Computed values

According to r²SCAN on r²SCAN+rVV10 geometries, an O atom (bonded to H and O, and to Hf of the surface; donating an H bond to F) of intact adsorbed H2O2 on fluorinated m-HfO$_{2}$($\bar{1}$11) slab with 18.3 F atoms per nm² of surface (coverage 0.76 per nm²) (remark: the surface is metastable, as it has a lower form; a bond of the surface opens; less sure, as electrons probably drifted into a level that the hole pulls down) has a QTAIM charge of O in the presence of the core hole, including the hole's charge of -0.45 e and an adsorbate's uptake of Bader electrons in response to core ionisation (overstates the charge transfer) of 0.22.